Simulation summary

crystal, system, theory, remark, result
"(0001) face of wurtzite-structure ZnO after hydroxylation, carrying 5.6 OH bridges per nm²", "C atom (in C4H12InN2; bonded to 3 H and N; C-N 1.44 Å; one of 2 alike) of the adsorbed product of the step O-H* + In(NMe2)3 → O-In(NMe2)2* + HNMe2, surface coverage 0.92 nm⁻²", HSE06 ΔSCF on r2SCAN+rVV10 geometries, not checked against measurements; the slab has an unscreened polarization field; the product may have lower forms, core-level C 1s binding-energy shift (relative to C bonded to 3 H and N in gaseous In(NMe2)3) -2.56 eV
SiO2/4H-SiC(1-100) interface, C atom (bonded to 1 C at 1.50 Å and 3 Si at 1.92 to 1.98 Å; bonded to the added C; 1.4 Å into the 4H-SiC from the interface) at C on Si's site (charge +1; spin moment 1 μB; 2.3 Å into the 4H-SiC from the interface) in a stack, HSE06 ΔSCF, atoms' shifts narrowly missed their lab check; one small model of the interface; the mean of any spin-split line, C 1s binding energy minus its average over interior sites of the 4H-SiC without the defect 1.63 eV